First-principles data

r2SCAN+rVV10 predicts that R-3m Ba3Nb2O8(0001) on Pnma SrCO3(001) has a work of separation (WoS) of 1.08 J/m^2, a shortest interatomic distance across the interface of 2.41 angstrom and an interface dipole Δ of -0.380 eV.
r2SCAN+rVV10 gives F-43m BN(110) on P42/mnm TiO2(110) a work of separation (WoS) of 0.383 J/m^2, a shortest interatomic distance across the interface of 1.49 angstrom and an interface dipole Δ of 0.760 eV.
r2SCAN+rVV10 predicts that L12 Ni3Si(100) grown on columbite MgNb2O6(110), lattice match 4 (remark: this method failed a lab check: work of separation) has a work of separation (WoS) of 1.72 J/m^2.
r2SCAN+rVV10 predicts that Pt(111)/SnO2-terminated BaSnO3(001) (remark: this method failed a lab check: a work of adhesion's change between two substrates) has an interfacial cleavage energy of 1.80 J/m^2, a work of adhesion (limited to the metal's work of cohesion) of 1.80 J/m^2 and a contact angle (CA) of 98.2 deg.
r2SCAN+rVV10 gives cubic VN(100) grown on hexagonal PtSb(10-10) a work of separation (WoS) of 0.869 J/m^2, a shortest interatomic distance across the interface of 2.66 angstrom and a work function of VN minus that of PtSb of -0.983 eV.
r2SCAN+rVV10 gives D03 Fe3Si(111) grown on SiO2(001) [I-42d] a shortest interatomic distance across the interface of 1.80 angstrom and an interface dipole Δ of -2.85 eV.
r2SCAN+rVV10 predicts that rhombohedral Sb(0001) grown on cubic Nb3Ge(111) has a work of separation (WoS) of 2.20 J/m^2, a shortest interatomic distance across the interface of 2.89 angstrom and a work function of Sb minus that of Nb3Ge of 0.359 eV.
r2SCAN+rVV10 with HSE06 band edges predicts that the cubic YB12(110)/perovskite YCrO3(100) interface (remark: this method failed a lab check: a barrier's change between two metals on one substrate) has an n-type Schottky barrier of 1.49 eV and a p-type Schottky barrier of 2.94 eV.
r2SCAN+rVV10 gives Pt(111)/YAlO3(001) (remark: this method failed a lab check: a work of adhesion's change between two substrates) an interfacial cleavage energy of 1.54 J/m^2, a work of adhesion (limited to the metal's work of cohesion) of 1.54 J/m^2 and a contact angle (CA) of 105 deg.
r2SCAN+rVV10 gives monoclinic Gd3BiO3(100) grown on cubic BaO(100) a work of separation (WoS) of 0.811 J/m^2, a shortest interatomic distance across the interface of 2.19 angstrom and an interface dipole Δ of 2.42 eV.
r2SCAN+rVV10 gives tetragonal MoO2(101) grown on hexagonal CaP(10-10) a shortest interatomic distance across the interface of 2.20 angstrom and an interface dipole Δ of 0.474 eV.
r2SCAN+rVV10 gives P63mc BeO(11-20) on F-43m BP(100), fit 2 a shortest interatomic distance across the interface of 1.45 angstrom and an interface dipole Δ of -1.27 eV.
r2SCAN+rVV10 with HSE06 band edges predicts that the hexagonal WS2(0001)/hexagonal MoTe2(0001) heterojunction has a valence-band edge of WS2 above that of MoTe2 of -0.0911 eV and a conduction-band edge of WS2 above that of MoTe2 of 0.204 eV.
r2SCAN+U predicts that NiGeTeO6 in #102 has a maximum local magnetic moment of 1.70 μ_B, a μ_0M_s of 0.00 T and an energy of the lowest non-ferromagnetic order relative to the ferromagnetic state of -7 meV per magnetic atom.
r²SCAN predicts that the HfO1.71N0.19/GaN interface (remark: a learned potential made the glass) has a dielectric film density of 9.21 g/cm^3 and an optical dielectric constant of the insulator of 4.43.
HSE06+SOC gives the junction between InP and In0.75Ga0.25As0.5P0.5, (001) orientation, at the in-plane lattice constant of InP a conduction-band edge of In0.75Ga0.25As0.5P0.5 above that of InP of -0.183 eV, a valence-band edge of InP above that of In0.75Ga0.25As0.5P0.5 of -0.241 eV, a calculated E_g(InP) of 1.38 eV and a calculated E_g(In0.75Ga0.25As0.5P0.5) of 0.960 eV.
r2SCAN+rVV10 predicts that cubic Si(111) grown on tetragonal Bi2O2Se(101) has a shortest interatomic distance across the interface of 1.66 angstrom.
r2SCAN+rVV10 with HSE06 band edges predicts that Pbcn W2C(010) on C2/m MgV2O6(001) (remark: this method failed a lab check: a barrier's change between two metals on one substrate) has an n-type Schottky barrier of 0.527 eV and a p-type Schottky barrier of 3.45 eV.
a dielectric-dependent hybrid+SOC gives the junction between SrSnxTi1−xO3 (x = 0.5) and AgNbO3, (001) orientation, at the in-plane lattice constant of SrTiO3 a valence-band edge of SrSn0.5Ti0.5O3 above that of AgNbO3 of -1.23 eV, a calculated E_g(SrSn0.5Ti0.5O3) of 5.31 eV and a calculated E_g(AgNbO3) of 2.18 eV.
r2SCAN+rVV10 with HSE06 band edges gives the cubic SiGe(110)/rhombohedral InF3(01-12) heterojunction a valence-band edge of SiGe above that of InF3 of 5.57 eV and a conduction-band edge of SiGe above that of InF3 of 0.137 eV.
r2SCAN+rVV10 with HSE06 band edges predicts that the bcc Ta(110)/tetragonal Ba3In2O6(001) interface (remark: this method failed a lab check: a barrier's change between two metals on one substrate) has an n-type Schottky barrier of -0.463 eV and a p-type Schottky barrier of 2.58 eV.
r2SCAN+rVV10 gives ε-Cu15Si4(100) grown on cubic LaP(100) (remark: this method failed a lab check: work of separation) a work of separation (WoS) of 1.78 J/m^2.
r2SCAN with HSE06 band edges gives ZrO2 with a Cd3Ti metal gate (remark: a learned potential made the glass; doubtful) a p-type Schottky barrier of 4.06 eV.
r2SCAN+rVV10 with HSE06 band edges gives the zinc-blende AlSb(110)/perovskite GdGaO3(001) heterojunction, lattice match 2 (remark: 4f levels left out) a valence-band edge of AlSb above that of GdGaO3 of 3.17 eV and a conduction-band edge of AlSb above that of GdGaO3 of -1.10 eV.